First-principles data

PBE0-D3(BJ) gives the gas-phase reaction SeCl(NH2) → SeCl + NH2 a Se-N distance to the leaving ligand in the reactant of 1.783 Å, a total Wiberg-Mayer bond order to the leaving ligand of 1.09, a relaxed force constant of the bond that breaks of 337 N/m, a Bader charge on the leaving ligand in the reactant of -0.31 e and an electronic dissociation energy to unrelaxed fragments of 294 kJ/mol.
DFT (PBEsol) predicts that Hf₀.₅Zr₀.₅O₂:Gd,Sc (P21/c monoclinic), Gd on 6.25% and Sc on 6.25% of cation sites, compensating vacancies on 3.12% of O sites (σ = 0, single SQS configuration, Hf₁₄Zr₁₄Gd₂Sc₂O₆₂) has a mean static permittivity (at fixed strain) of 18.9, a lowest principal static permittivity (at fixed strain) of 16.1, a middle principal static permittivity (at fixed strain) of 19.4 and a highest principal static permittivity (at fixed strain) of 21.3.
a mean-field microkinetic model on optB88-vdW//rev-vdW-DF2 (worse than guessing on published processes) predicts that thermally activated (plasma-free) ALD of RhAl on RhAl(110) exposing both Al and Rh, exposures in the order RhF₆, Al(CH₃)₃, H₂ (doses: 10 Pa for 2 s then 100 Pa for 10 s then 100 Pa for 10 s, with 5 s purges) (remark: this model missed its lab check; saturation is unsure, as dense layers rebuild the surface; self-limited growth, off the film's composition, with solid C favoured) has a net Al growth per cycle (100 °C) of 0.0089 atoms/nm², a net Rh growth per cycle (100 °C) of 4.3 atoms/nm², a net Al growth per cycle (200 °C) of 0.74 atoms/nm² and a net Rh growth per cycle (200 °C) of 1.8 atoms/nm².
RPBE ΔSCF on r²SCAN+rVV10 geometries predicts that a surface Ru atom (bonded to 6 Al and 4 Ru, and to 2 O of the adsorbate; 0.1 Å above the adsorbate-free surface's top heavy atom) beside reacted O3 (split into 3 × O (on Al and Ru)) on clean RuAl(110) slab (surface concentration Γ = 1.00 nm⁻²) (remark: its lab check passed, but had no case like this; other products may be lower) has a core-level Ru 3d5/2 binding-energy shift (relative to the substrate's own line) of 0.77 eV.
DFT (r2SCAN) gives a Ga atom (bonded to 5 O; 3.77 Å from the defect) at an O vacancy holding two H (charge +2; as one H on metal and a hydroxyl; the missing O was bonded to 3 Zn; nearest metals Zn at 1.8 Å, Zn at 2.2 Å, Zn at 2.5 Å, Zn at 3.2 Å and In at 3.7 Å) in a-InGaZnO₄ model prepared by cooling at 270 K/ps (remark: not checked against measurements; a learned potential made the glass; without the cell's charged background, about 0.2 eV higher per unit of positive charge; with the core hole its sign may differ) an initial-state Ga 1s binding-energy shift (relative to its element's mean in the defect-free film) of 0.32 eV and an initial-state Ga 1s binding-energy shift (relative to the same atom without the defect) of 0.14 eV.
DFT (PBEsol) gives Naᵢ migration in rhombohedral perovskite LAO (path: the lowest for long-range travel, charge +1) (remark: rough, as the host's stress is far from linear; not checked against measurements) a migration volume (positive if pressure raises the barrier) of 2.0 Å³, a slope of the migration barrier with tensile biaxial strain in the (001) plane of -228 meV/%, a slope of the migration barrier with tensile strain under uniaxial stress along [100] (minimum over orientations) of -260 meV/% and a slope of the migration barrier with tensile strain under uniaxial stress along [100] (maximum over orientations) of 86 meV/%.
DFT (r2SCAN) gives a Ga atom (bonded to 4 O; 3.41 Å from the defect) at an O vacancy (charge 0; the missing O was bonded to 3 In; nearest metals In at 1.8 Å, In at 2.0 Å, In at 2.6 Å, Ga at 3.4 Å and Ga at 4.0 Å) in amorphous In-Ga-Zn-O (In:Ga:Zn = 1:2:1) (remark: such values missed their lab check; a learned potential made the glass; includes a lasting rearrangement of the glass) a quadrupole coupling C_Q of ⁷¹Ga of -13.1 MHz and a field-gradient asymmetry η of 0.54.
ωB97M-V/C-PCM//B3LYP-D4 with no outer waters predicts that the aqueous half-reaction [RuF3(OH)(H2O)2] + H⁺ + e⁻ ⇌ [RuF3(H2O)3] (remark: the same calculation in ωB97M-V/SMD missed its lab check) has a standard reduction potential vs SHE of 0.93 V.